Compound; Symmetry; System; Method; Remark; Result
β-Si3N4; -; N monovacancy paired with a Si monovacancy, nitrogen site having 3 silicon neighbours, mean distance 1.74 Å, excess of spin-up over spin-down worth 0 μB at charge -1 and 1 μB at charge -2, charge -2 relaxed to a metastable form; r2SCAN; "one charge is never the lowest (negative U); one vibration describes it poorly; such values missed their lab check"; "effective phonon energy (charge -1, along the -1/-2 configuration coordinate) 86 meV; Huang Rhys factor (charge -2, from the geometry of charge -1) 100; effective phonon energy (charge -2, along the -1/-2 configuration coordinate) 28 meV"
adlayer of RuCp on Ru(10-15); -; cell cross-section 1.69 nm^2; r2SCAN+rVV10//rev-vdW-DF2; "not checked against measurements; a forced packing, past saturation"; mean formation energy per adsorbate (4.7 per nm², against Ru(s), CH4(g) and H2(g)) 5.66 eV
Cd diffusion in bulk fcc Cu; -; -; PBEsol; the same calculation in r2SCAN missed its lab check; migration barrier of the pair of substitutional Cd and a vacancy on Cu sites 0.82 eV
adlayer of CN on Al-terminated γ-TiAl(110); -; cell cross-section 1.37 nm^2; RPBE//rev-vdW-DF2; not checked against measurements; "mean formation energy per adsorbate (0.7 per nm², against CH4(g), NH3(g) and H2(g)) 2.17 eV; mean formation energy per adsorbate (2.9 per nm², against CH4(g), NH3(g) and H2(g)) 2.03 eV"
dimer-reconstructed Si(100)-(2×1) surface with each dimer atom capped by one H; -; etch step (*Si)2(*SiH)SiH + H(g) → (*Si)2SiH2 + *SiH• (H• breaking the Si-Si dimer bond), 1.18 nm^2 surface supercell; r2SCAN+rVV10; not checked against measurements; reaction energy (from the separated reactants to the product) -1.31 eV
a-SiO2 with OH coverage of 4.1 nm⁻²; -; "surface O atom (bonded to Si, and to Si of the adsorbate; 0.4 Å below the adsorbate-free surface's top heavy atom) beside the adsorbed product of the step O-SiH(NMe2)2* → O-SiH2(NMe2)* + MeN=CH2 (earlier: SiH(NMe2)3 binds at O-H and loses NMe2 as HNMe2), adsorbed at an areal density of 0.69/nm²"; r2SCAN+rVV10; "one small patch, and a learned potential made the glass; the surface is metastable, as it has a lower form; the product may have lower forms"; "bond length O-Si 1.61 Å; bond length O-Si (to the adsorbate) 1.63 Å"
isolated Fe⁰–Br⁰ atom pair; -; spin-polarized (unrestricted), lowest state found; scalar-relativistic r2SCAN; -; net number of unpaired spins (2 Å apart) 3
wurtzite-type AlN with boron substituted on 20.8% of the cation sites; -; stress-free, Al38B10N48 SQS supercell, one configuration, monodomain; r2SCAN; not checked against measurements; "elastic constant C11 443 GPa; elastic constant C12 147 GPa; elastic constant C13 123 GPa; elastic constant C33 405 GPa; elastic constant C44 136 GPa"
a-Ta2O5 with OH coverage of 4.7 nm⁻²; -; "surface Ta atom (bonded to 6 O; 2.8 Å below the surface's top heavy atom; one of 3 alike)"; r2SCAN ΔSCF on r2SCAN+rVV10 geometries; "its lab check passed, but had no case like this; one small patch, and a learned potential made the glass; the surface is metastable, as it has a lower form; its calibration, in a metal, may not carry over; less sure for a transition metal in a compound"; core-level Ta 4f7/2 binding energy (from the vacuum level, calibrated to one measured line) 30.89 eV
unsupported 8-cation-layer HfO2 (-101) slab cleaved from the monoclinic P21/c phase; -; O → 2 Cl substitution, 1 per 35 Å² on each side; r2SCAN+rVV10; not checked against measurements; "mean bond length in cation layer 1 (counted from the surface, mean of both faces) 2.176 Å; mean bond length in cation layer 2 (counted from the surface, mean of both faces) 2.125 Å; mean bond length in cation layer 3 (counted from the surface, mean of both faces) 2.125 Å; mean bond length in cation layer 4 (counted from the surface, mean of both faces) 2.125 Å"
GaEt3 adsorbed on Si0.5Ge0.5(100), with OH on each dimer's Si and H on its Ge, on alternate sides of the row; -; not dissociated, surface concentration 0.82E14 cm-2; r2SCAN+rVV10; "not checked against measurements; one random arrangement of the alloy"; adsorption energy (negative if bound) -1.10 eV
clean C54-TiSi2(001) surface; -; "HfCl4 adsorbed on a full inhibitor layer of 3-hexyne (bound by hexyne → C6H9* + H*; 2.6 per nm²), 1.57 nm² periodic slab, gas held at 10 Pa"; transition-state theory on r2SCAN+rVV10; "not checked against measurements; the slab has a lower form; with estimated vibrations"; log10 of the equilibrium fractional coverage by the intact molecule, ignoring reactions (250 °C) -9.1
Mg-doped polar orthorhombic HfO2 (Pca2₁) with Mg on 3.12% of cation sites and charge-compensating vacancies on 1.56% of O sites; -; (001)-oriented film, ε = -3% (biaxial), one Hf31MgO63 special quasirandom structure, monodomain, x1 along the long cell axis, x3 along P referenced to fluorite; r2SCAN; not checked against measurements; piezoelectric constant d33,f of a clamped film (along its normal) -0.28 pm/V
isolated Ga⁰–Pb⁰ atom pair; -; spin-polarized (unrestricted), lowest state found; scalar-relativistic r2SCAN; -; "expectation value of S² (0.8 Å apart) 0.75; expectation value of S² (0.9 Å apart) 0.75; expectation value of S² (1 Å apart) 0.76; expectation value of S² (1.1 Å apart) 0.76; expectation value of S² (1.2 Å apart) 0.76; expectation value of S² (1.3 Å apart) 0.76"
anatase cell of 8 TiO2 units with 2 In and 1 W occupying Ti positions; -; most favorable arrangement found, P1 symmetry, no external stress, a ≤ b in the ideal anatase frame; LDA; not checked against measurements; "lattice constant a 3.796 Å; lattice constant b 3.819 Å; lattice constant c 9.937 Å; volume per formula unit 36.01 Å³; largest deviation of a cell angle from 90° 0.5 degrees"
single-atom Mg on a suspended graphene sheet with a 4N-substituted divacancy rim; -; -; rev-vdW-DF2 on r2SCAN+rVV10 geometries; the same calculation in r2SCAN+rVV10 missed its lab check; "binding energy (at its deepest site, against the free atom, positive if bound) 5.45 eV; energy relative to an adatom on the pristine sheet (at its deepest site) -5.30 eV"
amorphous indium gallium zinc oxide with an atomic ratio of In:Ga:Zn = 1:3:6; -; "Zn atom (neighbours O at 1.90, 1.93, 1.99 and 2.17 Å; nearest metal Zn at 3.04 Å; 4.34 Å from the defect) at an O vacancy (charge +1; the missing O was bonded to 2 Ga and 1 Zn; nearest metals Ga at 1.8 Å, Zn at 2.2 Å, Ga at 2.3 Å, Zn at 3.1 Å and Ga at 3.1 Å)"; r2SCAN; "not checked against measurements; a learned potential made the glass; it may ionize in a larger cell; the isotropic part lacks core polarization; this form is never the stable one in HSE06"; "isotropic ⁶⁷Zn hyperfine coupling 15.6 MHz; principal ⁶⁷Zn hyperfine value (smallest in size) 14.7 MHz; principal ⁶⁷Zn hyperfine value (middle in size) 15.3 MHz; principal ⁶⁷Zn hyperfine value (largest in size) 16.7 MHz"
SiCl2I2* dissociation to SiCl2I* + I* on Si-terminated RhSi(011), a MnP-type structure indexed with b < a < c; -; -; rev-vdW-DF2; not checked against measurements; reaction energy (each species adsorbed separately) -1.49 eV
AlAs; -; Ru replacing Al, defect charge +1, conc. 1E20 cm-3, temp. 300 K, relaxation-time approx., w/o free-carrier scattering; r2SCAN + T-matrix and Boltzmann transport; "this method missed its lab check on dopants that give free carriers; the defect's scattering is probably a little low"; "phonon frequency (below which 50% of the heat is carried) 1.8 THz; phonon mean free path (below which 50% of the heat is carried) 250 nm"
missing oxygen atom in a low-density amorphous InGaZnO4 network of 5.24 g/cm³; -; 168-atom model no. 8; DD-PBE0 + transition-state theory with r2SCAN prefactors; "a learned potential made the glass; not checked against measurements"; "log10 of the defect's diffusivity in cm²/s (at 100 °C, Fermi level at the conduction band minimum, with trapping at charge 0) -36.4; log10 of the defect's diffusivity in cm²/s (at 200 °C, Fermi level at the conduction band minimum, with trapping at charge 0) -28.9; log10 of the defect's diffusivity in cm²/s (at 300 °C, Fermi level at the conduction band minimum, with trapping at charge 0) -24.0; log10 of the defect's diffusivity in cm²/s (at 400 °C, Fermi level at the conduction band minimum, with trapping at charge 0) -20.5"
AlN(10-10), with one NH2 on each top Al and one H on each top N; -; "band of the bend of NH bonded to Al and Si (the higher in wavenumber of 2 such; one mode per cell) at the reacting site after the step N-H* + SiMe3(NMe2) → N-SiMe3* + HNMe2, 0.9 nm² cell"; PBEsol; the product may have lower forms; harmonic wavenumber 1157 cm-1
gas-phase dissociative ionization e⁻ + Al(NMe3) → Al⁺ + NMe3 + 2 e⁻; -; -; ωB97M-V//ωB97X-D3(BJ); "not checked against measurements; unsure, as CCSD(T) disagrees"; thermochemical threshold energy at 0 K 6.22 eV
tetragonal TiSrO3; I4/mcm; Al replacing Ti, charge +1, spin 1, about C1 symmetry, nucleus: O with 1 Al at 1.89 Å, 1 Ti at 1.95 Å and 3 Sr at 2.77 to 2.82 Å, 2.61 Å from the atom with the most spin; r2SCAN on HSE06 geometries; some of the distortion may be the host's own; "quadrupole coupling eQVzz/h of ¹⁷O -0.82 MHz; net spin on the atom (in its Voronoi cell) 0.164 electrons"
Al(C2H5)Cl(ads) on RhAl(110) with Al/Rh termination; -; -; r2SCAN+rVV10//rev-vdW-DF2; the same calculation in rev-vdW-DF2 missed its lab check; formation energy (against Al(s), CH4(g), HCl(g) and H2(g)) -1.47 eV
GaN (P63mc) with Se on 2.78% of the N sites (1.2×10²¹ cm⁻³); -; periodic array of neutral dopants, at the undoped r2SCAN lattice, no spin-orbit coupling; LAK on r2SCAN geometries; not checked against measurements; Fermi level above the conduction band edge (undoped host with as many electrons in jellium) 1.304 eV
gas-phase reaction Hf(N(CH3)2)3Cp → Hf(N(CH3)2)2Cp + N(CH3)2; -; -; ωB97M-V//PBE0-D3(BJ); not checked against measurements; reaction enthalpy at 298 K 376.3 kJ/mol
Al; Fm-3m; cleavage through a sheet of In on Al sites in the (111) plane, 3.63 In per nm² or 1 per 4 primitive cells of the plane, neutral cell, cut between atomic planes 2.30 Å apart; r2SCAN; -; "rigid separation energy (at a rigid opening of 0.25 Å) 0.126 J/m²; rigid separation energy (at a rigid opening of 0.45 Å) 0.323 J/m²; rigid separation energy (at a rigid opening of 0.65 Å) 0.528 J/m²; rigid separation energy (at a rigid opening of 0.9 Å) 0.752 J/m²; rigid separation energy (at a rigid opening of 1.4 Å) 1.074 J/m²; rigid separation energy (at a rigid opening of 2.2 Å) 1.339 J/m²"
amorphous indium gallium zinc oxide with an atomic ratio of In:Ga:Zn = 1:1:2; -; hydroxyl's O at interstitial H (charge +1); r2SCAN ΔSCF; "a learned potential made the glass; without the cell's charged background, about 0.2 eV higher per unit of positive charge; some sites include a lasting rearrangement of the glass"; "core-level O 1s binding-energy shift (relative to its element's mean in the defect-free film, mean over 23 sites) 1.60 eV; core-level O 1s binding-energy shift (relative to its element's mean in the defect-free film, lowest of 23 sites) 0.82 eV; core-level O 1s binding-energy shift (relative to its element's mean in the defect-free film, highest of 23 sites) 2.29 eV; core-level O 1s binding-energy shift (relative to its element's mean in the defect-free film, mean over the 4 sites where it's bonded to 1 Ga and 1 Zn) 1.79 eV; core-level O 1s binding-energy shift (relative to its element's mean in the defect-free film, mean over the 5 sites where it's bonded to 2 In and 1 Zn) 1.48 eV; core-level O 1s binding-energy shift (relative to its element's mean in the defect-free film, mean over the 6 sites where it's bonded to 1 In and 2 Zn) 1.61 eV"
Si-terminated bare CoSi2(111) surface (outermost trilayer Si-Co-Si); -; N atom (bonded to 3 Si, and to Si of the surface) of intact adsorbed trisilylamine, adsorbed at an areal density of 0.91/nm²; r2SCAN ΔSCF on r2SCAN+rVV10 geometries; "not checked against measurements; at best metastable, as a reacted form is lower"; "core-level N 1s binding-energy shift (relative to N bonded to 3 Si in gaseous SiH3(NSi2H6), after adding the adsorbate-free surface's work function) 0.08 eV; initial-state part of the N 1s shift (relative to N bonded to 3 Si in gaseous SiH3(NSi2H6), after adding the adsorbate-free surface's work function) 2.68 eV; final-state (screening) part of the N 1s shift (relative to N bonded to 3 Si in gaseous SiH3(NSi2H6), after adding the adsorbate-free surface's work function) -2.60 eV"
reaction [Cu(H2O)6]²⁺ + C7H4O3²⁻ ⇌ [Cu(C7H4O3)(H2O)4] + 2 H2O in aqueous solution; -; ligand, in any protonation state: salicylate; ωB97M-V/SMD//B3LYP-D4 with no outer waters; "this method missed its lab check; the method's mean absolute error on like measurements is 8.1 log units"; "log10 of the binding constant at 25 °C 25.6; standard Gibbs energy of reaction at 25 °C -146.3 kJ/mol"
A-La2O3; -; O self-interstitial, charge -1, spin 1/2, about C2h symmetry, nucleus: La with 7 O at 2.35 to 2.72 Å, 4.82 Å from the atom with the most spin, mean of 2 alike; HSE06; "this charge is never the stable one; the isotropic part lacks core polarization"; "principal ¹³⁹La hyperfine value (smallest in size) 30.9 MHz; principal ¹³⁹La hyperfine value (middle in size) 31.0 MHz; principal ¹³⁹La hyperfine value (largest in size) 51.4 MHz"
(001)-oriented TiO2/ZrO2 superlattice in the rutile structure; -; 3 and 3 cation planes in turn, stress-free, space group Amm2, the ideal rutile cell's axes a ≤ b, single domain at 0 K and fixed strain; LDA; "the same calculation in r2SCAN+rVV10 missed its lab check; the cell is polar, so this may be a frozen ferroelectric's response; undoped rutile TiO2 comes out much too soft"; "lowest principal static permittivity 55.6; middle principal static permittivity 69.8; highest principal static permittivity 204"